Simulation summary

Within PET-MAD-S 1.6+D3(BJ) (machine-learned potential), Sb at a substitutional site in t-Te (site fraction 1/27) is found to have an energy of substitution of 0.07 eV.

Within GGA-PBE, a Pb dopant on a Sn site in strontium hafnium tin oxide (Sr2HfSnO6) (space group C2/m, #12) (site fraction 1/4) (remark: doubtful: it includes the strain energy of another functional's geometry) is found to have an energy of substitution of 2.79 eV.

A S dopant on an As site (site 1 of 2) in Al3AsP2 (space group P1, #1) (site fraction 1/4) was studied in SevenNet-0 (machine-learned potential), where its energy of substitution equals -0.71 eV.

As substituting for S in Cd4Se3S (space group P-43m) (1 in 4) was studied in LDA (remark: doubtful: it includes the strain energy of another functional's geometry), where its energy of substitution equals 2.32 eV.